Computed values

formula & symmetry & system & functional & result \\
\hline
Ti₃LiN₄ & Pm3̄m, No. 221 & - & DFT-r2SCAN & lowest optical vibration at Γ 202 cm⁻¹; highest vibration at Γ, without the longitudinal shift 616 cm⁻¹ \\
zirconium dibromide (ZrBr₂) & R3̄m, No. 166 & temperature: 600, bands: hse06, carriers: electrons, doping: 19 & derived from AMSET without the carriers' screening of phonons (r2SCAN's bands fitted to HSE06's, with spin-orbit coupling), and from the phonons' Boltzmann equation (r2SCAN+rVV10) & peak figure of merit with electrons at 600 K for the lattice scaled from 300 K 0.4 \\
RuMo₅ & P3̄m1, No. 164 & (101̄1) surface plane & r2SCAN+rVV10 & surface energy 3.25 J/m2 \\
HOF & P212121 & (012) surface & r2SCAN+rVV10 & surface energy 0.18 J/m2 \\